Calculated properties

[PBE] Sm-Pd-Sn compound Sm₃Pd₂Sn₃ in Cmcm (remark: 4f moments left out): total magnetic moment per atom = 0.0 μB/atom
[r2SCAN] BaBe₂As₂ (barium beryllium arsenide) in P-3m1: total magnetic moment per atom = 0.0 μB/atom
[r2SCAN+rVV10] AgCuIn2Se4 in I-4: total magnetic moment per atom = 0.0 μB/atom
[r2SCAN+rVV10] BiGd₃I₄O₄ in Amm2 (remark: the magnetic order is undecided): total magnetic moment per atom = 0.0 μB/atom
[PBE] NaBaAs (sodium barium arsenide) in P-62m: total magnetic moment per atom = 0.0 μB/atom
[HSE06] Tl₂CdF₄ (thallium cadmium fluoride) in I4/mmm: total magnetic moment per atom = 0.0 μB/atom
[HSE06] Er₂O₇Si₂ in P2₁/c (remark: 4f moments left out): total magnetic moment per atom = 0.0 μB/atom
[r2SCAN] Mg₂NiIrO₆ (magnesium nickel iridium oxide) in R3: total magnetic moment per atom = 0.1 μB/atom
[r2SCAN] Cs-Pt compound Cs₂Pt in P6₃/mmc: total magnetic moment per atom = 0.0 μB/atom
[r2SCAN] Be4OF6 in C2: total magnetic moment per atom = 0.0 μB/atom
[optB86b-vdW] KAc₅Bi₄S₂ (potassium actinium bismuth sulfide) in P-3m1: total magnetic moment per atom = 0.0 μB/atom
[r2SCAN] LuCuSn in P63/mmc: total magnetic moment per atom = 0.0 μB/atom
[r2SCAN+rVV10] CaIn₂P₂ (calcium indium phosphide) in P6₃/mmc: total magnetic moment per atom = 0.0 μB/atom
[r2SCAN] Ag₂CO₃ in Pm: total magnetic moment per atom = 0.0 μB/atom
[r2SCAN] Na₄FeO₃ (sodium iron oxide) in Cmc2₁: total magnetic moment per atom = 0.0 μB/atom
[r2SCAN] Zr-Pd-Cd compound Zr₃Pd₄Cd in Im-3m: total magnetic moment per atom = 0.0 μB/atom
[PBE] Cs₂MnCl₄ (cesium manganese chloride) in P2₁/m: total magnetic moment per atom = 0.0 μB/atom
[PBE] A15 Nb3Pt in Pm-3n: total magnetic moment per atom = 0.0 μB/atom
[r2SCAN] NaFe₄ScO₈ (sodium iron scandium oxide) in R3m: total magnetic moment per atom = 0.0 μB/atom
[r2SCAN] Sc-Ni-Ga compound Sc₂NiGa₃ in P6₃/mmc: total magnetic moment per atom = 0.2 μB/atom
[r2SCAN+rVV10] Cl₃Cr₅O₁₂ in R3 (remark: the magnetic order is undecided): total magnetic moment per atom = 0.1 μB/atom
[r2SCAN] CaFeOSe in Pnma: total magnetic moment per atom = 0.0 μB/atom
[r2SCAN+rVV10] Be₂Cl₃F in P-31m: total magnetic moment per atom = 0.0 μB/atom
[HSEsol] AgCuBr₂ (silver copper bromide) in I-42d: total magnetic moment per atom = 0.0 μB/atom